crystal & system & theory & remark & result \\
\hline
interstitial H in amorphous In-Ga-Zn oxide (In:Ga:Zn = 2:3:1) & 174-atom sample no. 5, Fermi level at the conduction band minimum, against ½H2 & HSE06 hybrid DFT & a learned potential made the glass; the activation energy is too high, to judge by measurements & ΔE_f(min) + ΔE_m(long-range) for charge state +1 0.46 eV \\
initially bare Ge(100), with buckled dimers (p(2×2)), after adsorbing 3.1 H per nm² & removal of one surface atom as GeH(g), 1.28 nm² cell & rev-vdW-DF2//r2SCAN+rVV10 & not checked against measurements; an upper bound & lowest-energy removal cost among the sites examined, any ligands taken off the surface 4.59 eV \\
OH-terminated a-WO3 (4.1 OH/nm²) as a model for tungsten native oxide & reaction Ru(C6H6)(chd) → C12H13Ru* + H* (by C-H scission; Ru(C6H6)(chd) = (benzene)(1,3-cyclohexadiene)ruthenium), surface cell area 1.46 nm² & optB88-vdW//r2SCAN+rVV10 & r2SCAN+rVV10 missed its lab check on barriers; a lower path may exist; one patch of a glass that a learned potential made & transition-state energy relative to the adsorbed state 1.59 eV; ΔE_TS (vs. separated reactants) 0.44 eV \\
adsorbate-free TiN(100) & ordered monolayer of the amine C18H39N (R-NH2 → RNH2*, R = octadecyl), 3.2 × 10¹⁴ molecules/cm², 2 per cell & r2SCAN+rVV10 on rev-vdW-DF2 geometries & this kind of calculation missed its lab check; such changes were mostly too negative & work function change upon coating -1.59 eV \\
α-trisilicon tetranitride & interstitial oxygen atom & HSE06 hybrid DFT & - & shortest O–N bond length, q = +1 1.36 Å; shortest O–N bond length, q = 0 1.46 Å; shortest O–Si bond length, q = -2 1.72 Å \\
monoclinic (P21/c) ZrO2 with La on 6.25% of the cation sites, Ti on 3.12% of the cation sites and compensating vacancies on 1.56% of the O sites & stress-free, one quasi-random Zr29La2TiO63 cell & DFT (PBEsol) & not checked against measurements & one third of the trace of the optical dielectric tensor 5.29 \\
initially unpassivated, dimerized silicon (100) in the buckled p(2×2) structure, after adsorbing 5.1 hydrogen atoms per nm² & removal of one surface atom as SiH2(g), 1.18 nm² supercell & rev-vdW-DF2//r2SCAN+rVV10 & not checked against measurements; an upper bound & lowest-energy removal cost among the sites examined, any ligands taken off the surface 5.88 eV \\
Ru at the Σ13 (510)[001] symmetric tilt grain boundary in bcc Mo & substituting on the most compressed Mo site, one solute atom per 0.76 nm² & r2SCAN meta-GGA & this method missed its lab check & E_seg vs. substitutional solute in bulk Mo (E_seg < 0: segregation favored) -0.48 eV \\
on Ru(10-15), the step Ru(cyclo-CCHCHCHCH)(a) → Ru(a) + cyclo-CCHCHCHCH(a) & - & harmonic transition-state theory on r2SCAN+rVV10//rev-vdW-DF2 & the same calculation in rev-vdW-DF2 missed its lab check on barriers & log10 of the forward rate constant in s⁻¹ at 200 °C 2.7; log10 of the forward rate constant in s⁻¹ at 300 °C 4.5; log10 of the forward rate constant in s⁻¹ at 400 °C 5.7; log10 of the reverse rate constant in s⁻¹ at 300 °C, per site at unit coverages 3.0 \\
TiO2:Ca (rutile, 1 Ca_Ti + 1 V_O in 16 f.u.) & lowest arrangement found, stress-free, space group Fmm2, the ideal rutile cell's axes a ≤ b, single domain at 0 K and fixed strain & DFT (PBEsol) & the same calculation in r2SCAN+rVV10 missed its lab check; the rutile cell can't hold a distortion that may lower it; the cell is polar, so this may be a frozen ferroelectric's response; undoped rutile TiO2 comes out much too soft & c-axis large-signal dielectric constant κ for a ±1 MV/cm field swing 177; induced polarization along c at 1 MV/cm 15.56 μC/cm²; stored energy density at 1 MV/cm along the c axis 7.20 J/cm³ \\
thermal ALD of RuAl on Al-terminated RuAl(100) from Ru(dmbd)(CO)3, then Al(C2H5)3 & doses: 10 Pa for 2 s then 100 Pa for 10 s, with 5 s purges, dmbd: 2,3-dimethylbutadiene & a mean-field microkinetic model on rev-vdW-DF2 (worse than guessing on published processes) & this model missed its lab check; growth from the precursor alone may be false; the model has no sink for the precursor's carbon, so any that stays limits growth; no growth of RuAl, with solid Al2O3 favoured; that may be false, as this functional puts deposition too far uphill; the co-reactant alone keeps depositing its own metal; not yet steady & net GPC (Al, 200 °C) 0.32 atoms/nm²; net GPC (Ru, 200 °C) 0.00 atoms/nm² \\
gas-phase dissociation SiCpH → SiH + Cp & - & ωB97M-V//ωB97X-D3(BJ) & not checked against measurements & bond dissociation energy at 0 K 3.13 eV \\
isolated neutral Sb–Re atom pair & lowest electronic state found, relative to the separated-atom limit & scalar-relativistic r2SCAN & not checked against measurements; lacks spin-orbit coupling, which matters here & E_int at R = 1.8 Å 7.435 eV; E_int at R = 2 Å 0.966 eV; E_int at R = 2.2 Å -1.444 eV; E_int at R = 2.4 Å -2.085 eV \\
the gas-phase reaction MoOF4 + B(OH)(OSiH3)2 → Mo(OB(OSiH3)2)(OH)F4 & second reactant: a molecular model of boron's hydroxyl; surface modeled: silica & ωB97X-D3(BJ) (ωB97X-V for some structures) & - & ΔS‡(298 K, 1 bar) relative to separated reactants on the singlet surface -179.3 J/(mol K); ΔZPE‡ (singlet, relative to separated reactants) -7.2 kJ/mol \\
electron-impact cracking of ClO2 gas to ClO⁺ + O + 2e⁻ & - & r2SCAN-D4//ωB97X-D3(BJ) & not checked against measurements & thermodynamic energy threshold E_thr at 0 K 13.50 eV \\
regular Si–O bond near the a-SiO2/a-InGaZnO4 interface (model 2) & 2.1 Å into the amorphous SiO2 from interface 1, total charge 0, reaction: Si-O + HCl → Si-Cl + H-O & RPBE & one path at one site in one model; may include a change elsewhere in the stack; not checked against measurements & E_IS relative to neutral site + HCl(g) 2.03 eV; transition-state energy relative to the isolated neutral site and gas-phase HCl 3.30 eV; energy of the reaction-path end point relative to the neutral site and HCl at infinite separation 2.88 eV \\